Calculated properties

gas-phase dissociation TaCl4(SMe) → TaCl4 + SMe
functional: PBE0-D3(BJ)//ωB97X-D3(BJ)
remark: not checked against measurements
bond dissociation energy D_0: 2.74 eV

gas-phase dissociation LaCl2(NHMe) → LaCl2 + NHMe
functional: PBE0-D3(BJ)//ωB97X-D3(BJ)
remark: not checked against measurements
bond dissociation energy D_0: 3.79 eV